Within PBEsol+SOC, Co2Mn3 (C2/m) (remark: not the ground state) is found to have a density of states N(E) averaged over approximately EF ± 0.2 eV of 1.495 states/eV per atom and a max. atomic spin moment ms of 0.021 μB.
V2Ti3Hf2N7 (R3m) was studied in PET-OMat-S (machine-learned potential), where its lowest q = 0 optical phonon frequency ν_opt (minus sign if imaginary) equals 78.40 cm⁻¹.